harmonic transition-state theory on optB88-vdW//rev-vdW-DF2 gives the dissociation of surface-bound SiIN(C(CH₃)(NCH₃))(CH₃) into surface-bound N,N'-dimethylacetamidinate (Me-amd) and SiI on Ni/Si-terminated NiSi(010) (axes b < a < c) (Me-amd: N,N'-dimethylacetamidinate) (remark: the same calculation in rev-vdW-DF2 missed its lab check on barriers; the barrier may be too low, as DFT didn't follow the whole path) a log10 k_f(200 °C) in s⁻¹ of 9.8, a log10 k_f(300 °C) in s⁻¹ of 10.2, a log10 k_f(400 °C) in s⁻¹ of 10.5 and a log10 k_b (s⁻¹ per site, unit coverages) at 300 °C of 5.7. hybrid DFT (HSE06) predicts that Ta incorporated on the C sublattice in 4H-SiC (4H, C(k) site, q = +2, 1 unpaired e⁻, off-center Ta) (remark: from a small supercell, whose images affect the defect strongly) has an interatomic distance between Ta and the closest of the carbon atoms neighboring it or its unrelaxed position of 2.29 Å, a stretching constant k(Ta–C) for the nearest C among atoms neighboring Ta or its starting site of 8.6 eV/Å², a length of each of the 2 shortest Ta–Si contacts, counting neighbors of Ta and of its unrelaxed position of 2.33 Å, a Ta–Si stretching force constant for the 2 nearest Si atoms among the neighbors of Ta and of its initial site of 17.4 eV/Å², a 3rd shortest Ta–Si distance, counting neighbors of Ta and of its unrelaxed position of 2.36 Å and a radial force constant for the 3rd shortest Ta–Si contact (counting Si atoms neighbouring Ta or its unrelaxed site) of 12.8 eV/Å². optB86b-vdW on r²SCAN geometries predicts that Zn on Os's site in OsAl (Pm-3m) (rich limits set by the pure elements or spontaneous vacancies, ignoring other compounds) (remark: not checked against measurements) has a Zn impurity formation energy in the Os-rich limit, referenced to bulk Zn of 0.37 eV and a Zn impurity formation energy in the Al-rich limit, referenced to bulk Zn of -0.36 eV. r²SCAN-D4//ωB97X-D3(BJ) gives the gas-phase dissociative electron attachment e⁻ + Nb(O)H(OiPr)2 → Nb(O)H(OiPr) + OiPr⁻ (remark: not checked against measurements) a thermochemical onset at 0 K of 3.18 eV. DFT (LDA) gives AlN, layered hexagonal, buckling suppressed by constraint, cation-site dopants Li (12.5%) and Si (25%) (zero pressure, one Al₃₀Si₁₂Li₆N₄₈ SQS) (remark: not checked against measurements) a lattice parameter a of 3.271 Å and a unit-cell parameter c of 4.023 Å. PBEsol ΔSCF on r²SCAN geometries gives Hf on La's site next to Y on La's site in hexagonal La2O3 (P-3m1) (charge +1, on the O site with 4 La at 2.37 to 2.45 Å, atom: O with 1 Hf at 2.16 Å, 1 Y at 2.54 Å and 3 La at 2.62 to 3.00 Å, 2.2 Å from the defect) (remark: such values missed their lab check) an O 1s binding energy shift with respect to the corresponding site in the pristine bulk of 0.48 eV and a ΔE_B(O 1s) relative to the perfect-crystal O site average of 0.23 eV. PBEsol at r²SCAN's lattice gives C on O's site next to C on O's site in HfO2 (Pca21) (charge -2, at a 3-fold site of O and a 4-fold site of O, C1 symmetry, local vibrational mode: the 2nd highest of 2, an asymmetric Hf-C-Hf stretch) (remark: its lab check passed, but had no case like this; may lie within the host's longitudinal optical band) a ν_harm of 798 cm-1. DFT (r2SCAN) gives Mo at the Cu(111)‖3C-SiC(111) coincidence interface, SiC being Si-terminated (substituting on the most compressed Cu site, one solute atom per 0.72 nm², matched at 13:9 surface cells, rotated by 13.9°, SiC strained by -1.4% and -1.4%) (remark: not checked against measurements; an idealized interface, with no sites tried inside the SiC) an E_seg vs. substitutional solute in bulk Cu (E_seg < 0: segregation favored) of -0.29 eV. hybrid DFT (HSE06) predicts that F incorporated on the O sublattice in zircon (ZrSiO₄) (charge 0, spin 1/2, about Cs symmetry, nucleus: O with 1 Si at 1.62 Å and 2 Zr at 2.12 to 2.19 Å, 2.12 Å from the atom with the most spin) (remark: this charge is never the stable one) has a p-projected spin magnetization within the atom's PAW sphere of 0.001 electrons. PBEsol on r²SCAN geometries gives Sb diffusing by the vacancy mechanism in CoSi₂ (Fm3̄m) (substituting for Si, as a complex with a vacant Si site) (remark: the same calculation in r2SCAN missed its lab check; an upper bound) a Q at fixed vacancy concentration of 1.31 eV. one-shot HSE06 on r²SCAN+rVV10 orbitals and geometries predicts that a free-standing (001) slab of antipolar orthorhombic (Pbca) Hf₀.₅Zr₀.₅O₂ with 6 cation layers (indexed on a 10.0 × 5.2 × 5.1 Å cell, Hf and Zr in alternate planes, bare, doped with 1 La for Hf and 1 interstitial H per 53 Å² cell, dopants in the outermost cation layer) (remark: not checked against measurements; includes a lasting rearrangement of the host; the k-mesh can miss a band edge) has an E_vac − E_VBM at the surface closest to the dopants of 7.37 eV, an ionization potential on the side away from the dopants of 7.84 eV, a surface electron affinity on the side of the slab closer to the dopants of 2.25 eV, an electron affinity E_ea of the film face away from the dopants of 2.71 eV and a calculated energy gap (counting any surface states) of 5.12 eV. RPBE//r²SCAN+rVV10 gives the reaction Sc(DME)* + 3 F* → Sc vacancy + ScF3(DME)(g) (DME = 1,2-dimethoxyethane) at a top Sc atom (originally bonded to 5 F) on ScF₃(100), fivefold site (A = 1.62 nm² per surface cell) (remark: not checked against measurements; includes a rearrangement of the surface; the vacancy's form may be peculiar to r2SCAN+rVV10) an E_des of the etch product of 3.78 eV. RPBE on r²SCAN geometries predicts that interstitial Sn diffusion in TiTaN₂ (I4₁/amd) (alloy with ordered site occupancies) (remark: not checked against measurements) has an E_m along [100] of 1.39 eV, a migration barrier in all three dimensions of 1.58 eV, a dissolution energy of Sn at the rate-limiting saddle point (reference: bulk tin) of 13.77 eV, an E_int − E_min, with E_int for the true interstitial and E_min for the lowest-energy form, on a host site of 0.20 eV and an interstitial migration energy E_m along a path that never takes a substitutional site of 1.98 eV. rev-vdW-DF2 predicts that gaseous OsC8H7O2, the monomer of Os2(C5H4Me)2(CO)4 (of the crystal in space group P21/c, Z = 2 (primitive cell), hypothetical packing adopted from the Ru analogue) has a μ of 4.85 D and a minimum harmonic wave number of 24 cm-1. r²SCAN on HSE06 geometries gives F incorporated on the O sublattice adjacent to Be incorporated on the Ga sublattice in monoclinic Ga₂O₃ (charge +1, spin 1/2, on the Ga site with 4 O at a mean 1.84 Å and the O site with 3 Ga at a mean 1.91 Å, about C1 symmetry, nucleus: F with 1 Be at 1.71 Å, part of the defect, 2.63 Å from the atom with the most spin) a spin-up minus spin-down electron count in the atom's Voronoi cell of 0.008 electrons. HSE06 ΔSCF on r²SCAN+rVV10 geometries predicts that a surface Ti atom (bonded to 4 O, and to 2 F of the adsorbate; 1.7 Å below the adsorbate-free surface's top heavy atom) beside reacted NF3 (split into NO (with O from the slab, with no bond to the surface) and 3 × F (on Ti)) on hydroxylated anatase TiO₂(001) surface (4.7 terminal OH/nm²) (surface coverage 0.78 nm⁻²) (remark: its lab check passed, but had no case like this; the real surface's full reconstruction is left out; its calibration, in a metal, may not carry over; other products may be lower; less sure, as electrons probably drifted into a level that the hole pulls down; less sure for a transition metal in a compound) has an E_B(Ti 2p3/2) (adsorbate-free surface E_vac = 0, calibrated to one experimental line) of 464.37 eV. r²SCAN+rVV10 predicts that the etch step (*Ge)2GeI2 + I(g) → (*Ge)GeI3 + *Ge• (I• breaking the Ge-Ge back bond; once the site has reacted with 1 HI) on Ge(111) capped by a monolayer of H, one on each topmost Ge (A = 1.25 nm² per surface cell) (remark: its electronic state is in doubt) has a Ge-I distance of the newly formed bond in the product of 2.58 Å. PBE0-D3(BJ)/SMD//B3LYP-D4 gives the aqueous-phase reaction between HF and GeF₃(NH₂) forming NH₃ and GeF₄ (1 M in pure H2O, no dissociation, no explicit solvent waters) (remark: checked against only a few measurements; the continuum hydrates HF too weakly) a G(products) − G(reactants) at 25 °C of 4.7 kJ/mol. LAK ΔSCF on r²SCAN geometries gives an In atom (with a share of the trapped electrons; neighbours O at 2.06, 2.14, 2.15, 2.24 and 2.28 Å; nearest metal In at 3.04 Å; 2.02 Å from the defect) at an O vacancy (charge 0; the missing O was bonded to 4 In; nearest metals In at 1.9 Å, In at 2.0 Å, In at 2.4 Å, In at 2.5 Å and In at 3.6 Å) in amorphous In₂O₃ (remark: not checked against measurements; a learned potential made the glass; it may ionize in a larger cell) an In 3d core-level shift (CLS) from the mean In binding energy in the pristine film of -0.49 eV. HSE06 ΔSCF predicts that an In atom (bonded to 1 H at 2.11 Å and 3 As at 2.56 to 2.58 Å; bonded to the added H; 8.0 Å into the In0.5Ga0.5As from the interface) at interstitial H (charge +1; 9.0 Å into the In0.5Ga0.5As from the interface) in a stack of Al₂O₃/In₀.₅Ga₀.₅As(001) stack (As-terminated substrate) (remark: atoms' shifts narrowly missed their lab check; one small model of the interface; the alloy is an ordered stand-in) has an In 3d BE shift (reference: mean line position inside defect-free In₀.₅Ga₀.₅As) of 0.75 eV. r²SCAN with HSE06 band edges predicts that Ge incorporated on the S sublattice in sphalerite (ZnS) (remark: may be too deep; the host's gap may be too narrow) has a (+1/0) charge transition level above the VBM of 1.21 eV and a (+1/0) charge transition level below the CBM of 2.17 eV. RPBE on r²SCAN geometries gives cadmium impurity atoms dissolved in TaC (Fm3̄m) (rich limits from the elemental reference phases or the onset of spontaneous vacancy formation, neglecting secondary compound phases) (remark: not checked against measurements) an activation energy for interstitial diffusion at equilibrium under Ta-rich conditions, referenced to the most stable site of 10.49 eV and an activation energy for interstitial diffusion at equilibrium under C-rich conditions, referenced to the most stable site of 10.90 eV. HSE06 on r²SCAN geometries gives a Ga atom (bonded to 4 O at 1.82 to 1.87 Å) in non-crystalline In–Ga–Zn oxide with [In]:[Ga]:[Zn] = 1:3:6 (non-defective cell, melt-quench realization 6) (remark: such values missed their lab check; a learned potential made the glass) a nuclear quadrupole coupling constant C_Q of ⁷¹Ga of 10.5 MHz. RPBE//r²SCAN+rVV10 predicts that the etch step (*O)2SiF2 + H2O(g) → (*O)SiF2(OH) + *OH (H2O breaking the Si-O back bond; once the site has reacted with 1 HF) on α-cristobalite SiO₂(101) with a surface NH₂ density of 4.9 nm⁻² (1.63 nm² slab model) (remark: r2SCAN+rVV10 missed its lab check on barriers; the surface is metastable, as it has a lower form) has an E_a (from the adsorbed state) of 1.47 eV, a relative TS energy (separated reactants = 0) of 1.39 eV and a back-reaction barrier of 0.79 eV. ωB97M-V/SMD//B3LYP-D4 predicts that the aqueous cleavage of the Si-N bond of Si(CH2SiH3)(OH)2-NHSiH3 (a cluster model of SiCN) by HF with H3PO4 (3 further explicit waters, etchant at 1 mol/L, its parts already together, associative path) (remark: this method missed its lab check; ωB97M-V's Si-N barriers are far below those from measured etch rates) has a gas-phase electronic contribution to ΔG‡ at 25 °C of 32.1 kJ/mol, a continuum solvation correction ΔΔG_solv to the free-energy barrier at 25 °C of -64.3 kJ/mol, a ZPE contribution to ΔG‡ at 25 °C of 14.6 kJ/mol, a thermal contribution to the activation enthalpy (excluding zero-point energy) at 25 °C of -4.5 kJ/mol and an activation entropy term −TΔS‡ at 25 °C of 66.1 kJ/mol. PBEsol on rescaled r²SCAN geometries gives the complex of substitutional Cu_Ir with off-centre O_Ir in Ir (Fm3̄m) (108-site supercell, pair separation 3.34 Å, lattice-site separation 3.85 Å, 2 common host neighbors, O coordinated by 3 Ir) (remark: the same calculation in r2SCAN missed its lab check on indium's pairs in Cu and Ag; may include binding to the vacancy beside O) a pair binding energy (positive when binding is favorable) of -0.013 eV. rev-vdW-DF2 gives an ordered monolayer of the amine C12H27N (R-NH2 → RNH2*, R = dodecyl) on clean MgO(100) surface (4.55 molecules/nm², 2 per cell) (remark: this kind of calculation missed its lab check; such tilts were far too large) an average tail tilt angle from the surface normal of 39 °. hybrid DFT (HSE06) predicts that O_i in the SiO₂/Si(001) interface region under −1.5% biaxial strain (0.1 Å on the Si side of interface 1, coordinated by 2 Si at charge 0 and by 2 Si at charge -2) (remark: one site in one model; one charge is only metastable; its rebonding leaves an atom further out short of a bond; this method missed its lab check; includes rebonding) has an optical (vertical) transition level ε_opt(-1→0) above the valence band edge of Si of 0.07 eV, an E_relax after vertical transition (-1 → 0) of 3.57 eV and an offset ΔQ of the potential energy minima in the configuration coordinate diagram, 0/-1 of 12.2 amu^½ Å. r²SCAN+rVV10 gives a free-standing (210) slab of antipolar orthorhombic (Pbca) Hf₀.₅Zr₀.₅O₂ with 8 cation layers (6 H₂O adsorbed on each side of the slab per 73 Å² cell, Hf and Zr on alternating planes, indexed to a 10.0 × 5.2 × 5.1 Å bulk cell) (remark: not checked against measurements; sensitive to the arrangement of H) an average bond length d of OH with 3 cation neighbors on the lower-vacuum-level side of 2.26 Å, an average Bader charge of OH bridging 3 cations on the termination with the lower vacuum level of -0.69 e, an average bond length d of H₂O with 1 cation neighbor on the lower-vacuum-level side of 2.20 Å and a mean QTAIM charge of H₂O bonded to 1 cation at the surface with the lower vacuum energy level of -0.01 e. hybrid DFT (HSE06) gives Al on Si's site next to Si on N's site in beta-Si3N4 (P63/m) (on the N site with 3 Si neighbours at a mean 1.74 Å, net spin 1 μB at charge -1 and 0 μB at charge -2) (remark: one charge is never the lowest (negative U); the pair isn't bound at some charges) a generalized coordinate change ΔQ, charge states -1/-2 of 2.35 amu^½ Å and a peak atomic displacement for the -1/-2 charge-state pair of 0.32 Å. PBE0-D3(BJ)//ωB97X-D3(BJ) gives the gas-phase oxidative addition NbCp(CO)3 + H2O → NbHCp(OH)(CO)3 (remark: the same calculation in ωB97M-V missed its lab check on transition metals' reaction enthalpies) a ΔH of reaction at 298 K of -52.3 kJ/mol. PBE0-D3(BJ)//ωB97X-D3(BJ) predicts that an intermediate of the gas-phase ligand exchange Ir(acac)(cod) + SiH(CH3)3 → IrH(cod) + Si(CH3)3(OC(CH3)(CHC(CH3)(O))) (singlet, whose only reacting bonds are the old Ir-O and the new Ir-H; acac: acetylacetonate, cod: 1,5-cyclooctadiene) (remark: not checked against measurements) has an enthalpy minus the summed enthalpies of the isolated reactants, all at 298 K of -29.2 kJ/mol.